Within r²SCAN on HSE06 geometries, a Ge–Si defect pair (Ge_Zr–Si_Zr) in monoclinic zirconia (P2₁/c, no. 14) (charge +1, spin 1/2, about C1 symmetry, nucleus: Zr with 7 O at 2.04 to 2.29 Å, 2.19 Å from the atom with the most spin) (remark: the isotropic part is numerically unsure by about 3 MHz; the isotropic part lacks core polarization; in a test radical the isotropic part was over 25% off the all-electron value) is found to have a ⁹¹Zr isotropic hyperfine coupling constant of 5.67 MHz.